Computed values

triclinic Ti4Y3CaO12 in P1 / r2SCAN+U and HSE06 / electronic permittivity: 4.95 / ionic permittivity: 18.2 / refractive index: 2.23 / birefringence: 0.069 / reflectance below the gap: 0.144 / electronic polarisability: 31.4 Å³ per formula unit
tetragonal ZnCa4O5 in I4 / HSE06 / electronic permittivity: 3.56 / refractive index: 1.89 / birefringence: 0.012 / reflectance below the gap: 0.094 / electronic polarisability: 14.3 Å³ per formula unit
monoclinic PbGeP2O8 in C2/c / HSE06 / electronic permittivity: 3.11 / refractive index: 1.76 / birefringence: 0.037 / reflectance below the gap: 0.076 / electronic polarisability: 14.9 Å³ per formula unit
cubic Cs2CdFeC6N6 in Fm-3m / HSE06 / electronic permittivity: 2.69 / refractive index: 1.64 / birefringence: 0.000 / reflectance below the gap: 0.059 / electronic polarisability: 26.5 Å³ per formula unit
MgP3O9 in Cc / HSE06 / electronic permittivity: 4.21 / refractive index: 2.05 / birefringence: 1.190 / reflectance below the gap: 0.119 / electronic polarisability: 20.4 Å³ per formula unit
monoclinic Al2Sr2GeO7 in P2_1 / HSE06 / electronic permittivity: 2.81 / refractive index: 1.68 / birefringence: 0.003 / reflectance below the gap: 0.064 / electronic polarisability: 15.0 Å³ per formula unit
trigonal SrBa2Si6O12N2 in P-3 / HSE06 / electronic permittivity: 2.86 / refractive index: 1.69 / birefringence: 0.001 / reflectance below the gap: 0.066 / electronic polarisability: 28.4 Å³ per formula unit
rhombohedral Sr6CaZrB6O18 in R-3 / r2SCAN / electronic permittivity: 3.06 / ionic permittivity: 8.85 / refractive index: 1.75 / birefringence: 0.026 / reflectance below the gap: 0.074 / electronic polarisability: 39.7 Å³ per formula unit
CrSeS in P-3m1 / HSE06 / electronic permittivity: 26.5 / refractive index: 5.14 / birefringence: 3.426 / reflectance below the gap: 0.455 / electronic polarisability: 12.0 Å³ per formula unit
antiperovskite SnCa3O / HSE06 / electronic permittivity: 14.1 / refractive index: 3.76 / birefringence: 0.000 / reflectance below the gap: 0.336 / electronic polarisability: 21.7 Å³ per formula unit
Cu3VTe3Se in R3m / r2SCAN / electronic permittivity: 9.57 / ionic permittivity: 0.64 / refractive index: 3.09 / birefringence: 0.092 / reflectance below the gap: 0.262 / electronic polarisability: 35.0 Å³ per formula unit
tetragonal Sr3GeO5 in P4/ncc / r2SCAN / electronic permittivity: 3.31 / ionic permittivity: 9.68 / refractive index: 1.82 / birefringence: 0.022 / reflectance below the gap: 0.084 / electronic polarisability: 14.4 Å³ per formula unit
rhombohedral rubidium chlorate in R3m / r2SCAN / electronic permittivity: 2.39 / ionic permittivity: 3.00 / refractive index: 1.55 / birefringence: 0.114 / reflectance below the gap: 0.046 / electronic polarisability: 6.55 Å³ per formula unit [expt.: refractive index 1.572 (at 589 nm, in the basal plane)]
rhombohedral Cr2MnCoO6 in R3 / r2SCAN+U and HSE06 / electronic permittivity: 6.28 / ionic permittivity: 5.99 / refractive index: 2.51 / birefringence: 0.003 / reflectance below the gap: 0.184 / electronic polarisability: 14.8 Å³ per formula unit
orthorhombic technetium tribromide in Pmmn / HSE06 / electronic permittivity: 5.24 / refractive index: 2.29 / birefringence: 0.726 / reflectance below the gap: 0.154 / electronic polarisability: 15.3 Å³ per formula unit
SiS2-type beryllium bromide / HSE06 / electronic permittivity: 2.99 / refractive index: 1.73 / birefringence: 0.108 / reflectance below the gap: 0.071 / electronic polarisability: 7.48 Å³ per formula unit